{"formula": "LiAgBi", "sg": "P63/mmc", "xc": "r²SCAN", "density [g/cm³]": 8.08, "cohesive energy [eV/atom]": 2.42, "states at Fermi level [per eV per atom]": 0.284}
{"formula": "Ca2AuPBr2", "sg": "#194", "xc": "r²SCAN", "density [g/cm³]": 4.71, "energy above competing phases [meV/atom]": 18, "cohesive energy [eV/atom]": 3.92, "states at Fermi level [per eV per atom]": 0.01}